1. Mg2Cl3Br (space group #25): HSE06+D3(BJ) (remark: doubtful) harmonic average of the effective mass of holes over crystal directions 1.721 m0
2. Mg4CdZnO6 (space group #12): r2SCAN+D3(BJ)-ATM harmonic average of the effective mass of holes over crystal directions 1.068 m0
3. FrKBrCl (space group #10): r2SCAN+D3(BJ) (remark: doubtful) harmonic average of the effective mass of holes over crystal directions 1.502 m0
4. LaTeF (space group #129): DFT (r2SCAN) harmonic average of the effective mass of holes over crystal directions 0.422 m0, GH 35.30 GPa, isotropic Young's modulus in the Voigt–Reuss–Hill (VRH) scheme 90.92 GPa, stiffness matrix element C11 114.8 GPa, stiffness matrix element C12 55.88 GPa
5. Hg3MgS4 (space group #215): DFT-PBEsol harmonic average of the effective mass of holes over crystal directions 0.156 m0, GH 16.05 GPa, isotropic Young's modulus in the Voigt–Reuss–Hill (VRH) scheme 44.16 GPa, stiffness matrix element C11 70.91 GPa, stiffness matrix element C12 53.51 GPa
6. NaKSeS (space group P3m1): DFT-PBEsol (remark: doubtful: two programs disagree under PBEsol) harmonic average of the effective mass of holes over crystal directions 1.160 m0, stiffness matrix element C44 -84.19 GPa
7. Ra3Sr3S5O (space group #8): DFT (r2SCAN) harmonic average of the effective mass of holes over crystal directions 0.724 m0, largest normal-mode wavenumber at the simulation cell's Brillouin-zone center 258.2 cm^-1, ΔE_mix vs. R-3m RaSrS2 and R-3m RaSrO2 61.47 meV atom⁻¹
8. K2SnHfTe3Se (space group #6): mBEEF harmonic average of the effective mass of holes over crystal directions 0.277 m0, ΔE_mix vs. P2/m K2SnHfSe4 and P2/m K2SnHfTe4 10.31 meV atom⁻¹